Calculated properties

An In atom (bonded to 4 O at 2.01 to 2.14 Å) in a-InGaZnO₄ (cooling rate 3 K/ps) (sample 3, generated by quenching, no defect introduced) was studied in LAK on r²SCAN geometries (remark: such values missed their lab check, which had only other elements; a learned potential made the glass), where its quadrupole coupling C_Q of ¹¹⁵In equals 292 MHz.
gaseous Ru(OH) (name: hydroxoruthenium) was studied in r²SCAN-D4//ωB97X-D3(BJ) (remark: not checked against measurements; a ground state's spin is unsure), where its adiabatic electron affinity equals 1.05 eV.
Within r²SCAN+rVV10, thiophene adsorbed on bare α-MoO3(010) (not dissociated, surface concentration 0.77E14 cm-2) (remark: not checked against measurements; the gap nearly closes, so it's sensitive to the cell and method) is found to have an adsorption energy (negative if bound) of -0.36 eV.
the oxygen-transfer redox reaction MoO₂F₂(g) + CO(g) → MoOF₂(g) + CO₂(g) was studied in transition-state theory with Eckart tunneling on ωB97M-V//ωB97X-D3(BJ) (remark: this method missed its lab check on rates; needs a change of spin, so may be far slower), where its log10 of the reaction probability per collision (100 °C, singlet path, high-pressure limit) equals -21.8, its log10 of the reaction probability per collision (200 °C, singlet path, high-pressure limit) equals -18.1, its log10 of the reaction probability per collision (300 °C, singlet path, high-pressure limit) equals -15.7 and its log10 of the reaction probability per collision (400 °C, singlet path, high-pressure limit) equals -14.0.
Within scalar-relativistic r²SCAN, a pair of neutral C and Au atoms in vacuum (lowest electronic state found, relative to the separated-atom limit) (remark: not checked against measurements) is found to have an interaction energy (0.5 Å apart) of 746.7 eV, an interaction energy (0.6 Å apart) of 418.7 eV, an interaction energy (0.7 Å apart) of 236.9 eV, an interaction energy (0.8 Å apart) of 135.4 eV, an interaction energy (0.9 Å apart) of 78.34 eV and an interaction energy (1 Å apart) of 45.33 eV.
orthorhombic Rh₅Sr₂B₄ [Fmmm] (r2SCAN-optimized geometry with lattice parameters a < b < c) was studied in PBEsol + Boltzmann transport with a constant relaxation time (remark: the same calculation in r2SCAN missed its lab check on Hall coefficients for a constant mean free path), where its ordinary weak-field Hall coefficient at 295 K (negative if electron-like) (field along a) equals 3.65 ×10⁻¹⁰ m³/C, its ordinary weak-field Hall coefficient at 295 K (negative if electron-like) (field along b) equals 7.22 ×10⁻¹⁰ m³/C, its ordinary weak-field Hall coefficient at 295 K (negative if electron-like) (field along c) equals 7.53 ×10⁻¹⁰ m³/C and its ordinary weak-field Hall coefficient at 295 K (negative if electron-like) (averaged over directions) equals 6.13 ×10⁻¹⁰ m³/C.
Within LAK, cubic Ru₃ScC [Pm-3m] (remark: not checked against measurements) is found to have a product ρλ of resistivity and mean free path (constant mean free path) of 14.2 ×10⁻¹⁶ Ω m².
The ligand transfer O* + SF4 → O-SF3* + F*, which hands F to a top Cu atom (originally bonded to 1 O) on pristine Cu₂O(111) surface (1.24 nm² supercell) was studied in RPBE//r²SCAN+rVV10 (remark: not checked against measurements; a barrierless path may exist; much of the barrier may be the way back from a partly reacted state), where its activation barrier (from the adsorbed state) equals 0.80 eV and its transition-state energy (relative to the separated reactants) equals 0.63 eV.
A (311) slab of cubic CoSi₂ [Fm-3m] (outer planes as cut: Co/Si/Si/Co at depths of 0.0/0.4/1.2/1.6 Å) was studied in rev-vdW-DF2 (remark: not checked against measurements), where its work function equals 4.35 eV. When CoSi2 (Fm-3m) is measured, the work function is 4.4 eV.
initially bare Al(110), after adsorbing 6.7 I per nm² (0.90 nm² cell) was studied in rev-vdW-DF2//r²SCAN+rVV10 (remark: r2SCAN+rVV10 missed its lab check on level shifts), where its work function equals 4.90 eV and its change in work function from the unmodified surface equals 0.64 eV.
Within DFT-HSE06, an O atom (bonded to 1 Si at 1.69 Å, 1 Zr at 2.20 Å and 1 Hf at 2.48 Å; 2.0 Å from the defect's centre; 0.1 Å into the amorphous SiO2 from the interface) at an O vacancy (charge +2; 1.8 Å into the orthorhombic Hf0.5Zr0.5O2 from the interface) in a stack of o-Hf₀.₅Zr₀.₅O₂(100) on a-SiO₂ (remark: one small model of the interface; the alloy is an ordered stand-in) is found to have an intrinsic-atomic-orbital (IAO) charge of O (ground state) of -0.90 e.
Within DFT-r2SCAN, glide by [100] on the (001) slip plane of cubic NiSi₂ [Fm-3m] (1.31 Å between the planes across the cut, 3% out-of-plane compressive strain, constant-stress enthalpy including the work done against the normal load) (remark: not checked against measurements) is found to have a unstable stacking fault energy (relaxed only along the normal) of 1897 mJ/m², a fraction of the slip at the energy's maximum (relaxed only along the normal) of 0.38 and a greatest restoring stress (relaxed only along the normal) of 19.71 GPa.
The reaction SiH2Cl* → SiH2* + Cl* (decomposition of an adsorbed fragment; the group's Cl moves to a surface Si atom that is two bonds from its site, and its Si atom bonds to a surface Si atom that is two bonds from its site) at the two atoms of one dimer (Si-SiH2Cl and Si-Cl) on otherwise clean Si(001)-(2×1) with one subsurface C atom directly below the reaction site (2.36 nm² supercell) was studied in rev-vdW-DF2//r²SCAN+rVV10 (remark: r2SCAN+rVV10 missed its lab check on barriers; a state with two lone dangling bonds may have a lower, spin-polarized form; other bonds change too), where its activation barrier equals 0.84 eV and its reverse barrier equals 0.55 eV.
the gas-phase ion-pair formation e⁻ + Fe(allyl)2 → Fe(allyl)⁺ + allyl⁻ + e⁻ was studied in PBE0-D3(BJ)//ωB97X-D3(BJ) (remark: not checked against measurements; a ground state's spin is unsure), where its thermochemical threshold energy at 0 K equals 9.25 eV.
Within rev-vdW-DF2, As on Se's site in free-standing monolayer 2H-MoSe2 (remark: a lower bound, as the guest's own compounds aren't counted; not checked against measurements) is found to have a formation energy when neutral (Mo-rich, with As from solid As) of 0.71 eV and a formation energy when neutral (Se-rich, with As from solid As) of 1.64 eV.
the reaction SiClF3* → SiF3* + Cl* on Si-terminated Mo5Si3(110) was studied in rev-vdW-DF2 (remark: this method missed its lab check), where its activation barrier from the adsorbed reactant equals 0.49 eV and its energy of the transition state relative to the gas-phase reactant equals 0.22 eV.
The Cu interstitial (Cuᵢ) in tetragonal WSi₂ [I4/mmm] was studied in DFT-r2SCAN, where its Bader charge of Cu equals -1.93 e, its magnetic moment of Cu equals 0.0 μB, its relaxation volume equals 16.5 Å³, its shortest Cu-Si distance equals 2.09 Å and its shortest Cu-W distance equals 2.58 Å.
Within DFT-HSE06, extra H atom at an interstitial site near the amorphous ZrO₂/amorphous Al₂O₃ interface (distance to interface 1 = 2.7 Å, in a-Al₂O₃, CN(O) = 1 at q = +1, CN(Al) = 1 at q = -1) (remark: one site in one model; this method missed its lab check) is found to have an effective correlation energy U (charge 0) of -3.51 eV.
Within DD-r²SCAN, Zn incorporated on the La sublattice (Zn_La) in A-type La₂O₃ (total magnetization (μB): 2 for q = +1, 1 for q = 0) (remark: the same atoms are lower as another defect; the host also self-traps holes; from an extrapolated curve; such barriers missed their lab check, and real ones can be far lower) is found to have a classical capture barrier from the configuration-coordinate curves (hole capture at charge 0) of 0.00 eV and a Marcus capture barrier (hole capture at charge 0) of 0.00 eV.
Within rev-vdW-DF2//r²SCAN+rVV10, the reaction Hf(HCOO)4* → Hf vacancy + Hf(HCOO)4(g) at a top Hf atom (originally bonded to 6 F) on HfF4(100) (1.52 nm² cell) (remark: not checked against measurements; a state may be metastable) is found to have a desorption energy of the etch product of 3.65 eV.
A substitutional Cd atom (Cd_C) in cubic C [Fd-3m] (defect charge +1, spin moment 3 μB, concentration 1·10²⁰ cm⁻³, RTA solution at T = 300 K, neglecting scattering by free electrons and holes) was studied in HSE06 (partly with r²SCAN force constants) + T-matrix and Boltzmann transport (remark: the same calculation in r2SCAN missed its lab check on dopants that give free carriers; leaves out scattering by the defect's spin or reorientation; from a small supercell, whose images affect the defect strongly), where its phonon frequency (below which 50% of the heat is carried) equals 12 THz and its phonon mean free path (below which 50% of the heat is carried) equals 190 nm.
Within PBE0-D3(BJ), gaseous SbH2(SH) is found to have a Sb-H distance (centre to ligand) of 1.711 Å, a Sb-S distance (centre to ligand) of 2.426 Å, an intrinsic atomic orbital charge on the central Sb of 0.43 e and a Bader charge on the central Sb of 1.05 e.
Within PW6B95-D3(BJ)//ωB97X-D3(BJ), the reactant complex of the gas-phase insertion Pt(MeCp)(CH3)3 + SiH2 → Pt(SiH2CH3)(MeCp)(CH3)2 (multiplicity = 1) (remark: not checked against measurements) is found to have an enthalpy at 298 K relative to the separated reactants of -39.8 kJ/mol.
Within r²SCAN+rVV10, the reaction InBr* + F* + HBr(g) → InBr2* + HF(g) at a top In atom (originally bonded to 3 O and 3 F) on fluorinated (111)-oriented slab of bixbyite In₂O₃ with 3.4 × 10¹⁴ fluorine atoms per cm² (1.78 nm² supercell) (remark: not checked against measurements; a state may be metastable) is found to have a reaction energy of the ligand's uptake of -0.44 eV.
F on O's site in amorphous In-Zn oxide (In:Zn = 1:2) (at an O site originally bonded to Zn at 2.02 Å, In at 2.09 Å, In at 2.13 Å, Zn at 2.22 Å, Fermi level at the conduction band minimum, against ½F2 and ½O2) was studied in HSE06 (relaxed in HSE06) (remark: a learned potential made the glass; not checked against measurements; one site in one model; may include the glass's own relaxation; the ion has left its site, so it's more like an interstitial near a neutral vacancy), where its formation energy (charge -1) equals -0.32 eV.
An O atom (bonded to 1 In and 3 Zn; 3.92 Å from the defect) at an O vacancy holding two H (charge +2; as one H on metal and a hydroxyl; the missing O was bonded to 1 Ga and 2 Zn; nearest metals Ga at 1.8 Å, Zn at 1.9 Å, Zn at 2.9 Å, Ga at 3.3 Å and Zn at 3.4 Å) in amorphous multicomponent oxide with In, Ga and Zn cations in a mole ratio of 1:1:4 was studied in HSE06 on r²SCAN geometries (remark: such values missed their lab check; a learned potential made the glass), where its quadrupole coupling C_Q of ¹⁷O equals -3.11 MHz.
Within r²SCAN+rVV10, a substrate-free ZrO₂ film 5 cation layers thick, cut parallel to the (111) plane of the monoclinic P21/c crystal (1 O replaced by 2 F apiece on each surface per 49 Å² cell) (remark: not checked against measurements) is found to have a mean bond length of F bound to 1 cation (at the surface) of 1.93 Å, a mean Bader charge of F bound to 1 cation (at the surface) of -0.71 e, a mean bond length of F bound to 2 cations (at the surface) of 2.15 Å, a mean Bader charge of F bound to 2 cations (at the surface) of -0.77 e, a mean bond length of O bound to 2 cations (at the surface) of 2.00 Å and a mean Bader charge of O bound to 2 cations (at the surface) of -1.24 e.
Within DFT (LDA), vacancy-compensated Ba-doped Pca2₁ Hf₀.₅Zr₀.₅O₂, Ba on 6.25% of cation sites and vacancies on 3.12% of O sites ((111) film, -2% biaxial strain, Hf₁₅Zr₁₅Ba₂O₆₂ SQS cell, single domain, axis 1 = long axis, axis 3 ∥ P (fluorite reference)) (remark: not checked against measurements) is found to have a piezoelectric constant d33,f of a clamped film (along its normal) of -7.69 pm/V.
Within B2GP-PLYP-D3(BJ)//ωB97X-D3(BJ), the formation of the Ta(CF₃)Cl₃⁺/Cl⁻ ion pair (cation rearranged) in electron collisions with free Ta(CF₃)Cl₄ molecules (remark: not checked against measurements) is found to have a thermochemical threshold energy at 0 K of 6.92 eV.
The band of the N-H stretch of hydrogen-bonded NH3 bonded to Ga (the 2nd highest in wavenumber of 3 such; 3 modes per cell) on NH₂/NH₃-terminated GaN(0001) (3:1 ratio, all surface Ga atoms capped) (1.0 nm² surface cell) was studied in DFT-PBEsol (remark: not checked against measurements; the slab has an unscreened polarization field), where its infrared intensity (per cell, field normal to the surface) equals 0.5 km/mol.
An O atom (neighbours Zn at 1.92 Å (which has 4 O), In at 2.04 Å (5 O), In at 2.09 Å (5 O); 3.88 Å from the defect) at an O vacancy holding one H (charge +1; as H on metal; the missing O was bonded to 3 In and 1 Zn; nearest metals Zn at 2.2 Å, In at 2.2 Å, In at 2.3 Å, In at 2.3 Å and Zn at 3.4 Å) in amorphous In-Zn oxide (In:Zn = 2:1) was studied in DFT-r2SCAN (remark: not checked against measurements; a learned potential made the glass; without the cell's charged background, about 0.2 eV higher per unit of positive charge; with the core hole its sign may differ), where its initial-state O 1s binding-energy shift (relative to its element's mean in the defect-free film) equals -0.38 eV and its initial-state O 1s binding-energy shift (relative to the same atom without the defect) equals -0.68 eV.
Within ωB97M-V//ωB97X-D3(BJ), the reaction Zn(CF₃)₂(g) → Zn(CF₃)(g) + CF₃(g) (remark: not checked against measurements) is found to have a bond dissociation energy at 0 K of 3.11 eV.